## antipolar orthorhombic (Pbca) ZrO2 doped with 6.25 cat.% Ba, charge-compensated by oxygen vacancies on 3.12% of the O sites, polar-phase (001) in-plane lattice, ε∥ = +2%, this phase in its lowest-energy epitaxial orientation, single quasirandom Zr30Ba2O62 supercell
r2SCAN+rVV10 results
remark: not checked against measurements
calculated bandgap energy (counting any defect levels): 4.20 eV

## clean Ge(100)-p(2×2) surface with asymmetric dimers, surface Ge atom (bonded to 3 Ge, and to Cl of the adsorbate; 0.5 Å below the adsorbate-free surface's top heavy atom) beside reacted PCl3 (split into Cl2P (on Ge) and Cl (on Ge)), areal coverage of 0.78 per square nanometer
r2SCAN ΔSCF on r2SCAN+rVV10 geometries results
remark: its lab check passed, but had no case like this; a 3p hole stands in for the 3d one; other products may be lower
BE(Ge 3d5/2) relative to E_vac of the surface prior to adsorption (single-line experimental calibration): 34.27 eV
Ge 3d5/2 core-level shift with respect to the substrate line: 0.47 eV
Ge 3d5/2 initial-state shift vs. the substrate line: 0.28 eV
core-hole screening contribution to the Ge 3d5/2 BE shift relative to the substrate signal: 0.19 eV

## 3-atom Mn nanocluster on β-Si3N4(10-10) whose surface holds 4.5 NH2 and 4.5 NH per nm², no chemical reaction with the support
PBEsol results
remark: the same calculation in r2SCAN+rVV10 missed its lab check; may include a change of the surface itself; its magnetic state differs between methods
energy of the heaped or upright form relative to the flat-lying form: -0.16 eV

## a regular Si-Si bond with added 2 F near the interface of SiO2 on relaxed Si0.25Ge0.75(001), 0.7 Å into the Si0.25Ge0.75 from interface 2
r2SCAN results
remark: one site in one model; not checked against measurements
binding energy (positive if bound) relative to 2 separate atoms of interstitial F 8.6 Å into the Si0.25Ge0.75 (Fermi level at the VBM of Si0.25Ge0.75): 4.22 eV
binding energy (positive if bound) relative to 2 separate atoms of interstitial F 8.6 Å into the Si0.25Ge0.75 (Fermi level at mid-gap of Si0.25Ge0.75): 3.75 eV
binding energy (positive if bound) relative to 2 separate atoms of interstitial F 8.6 Å into the Si0.25Ge0.75 (Fermi level at the CBM of Si0.25Ge0.75): 3.27 eV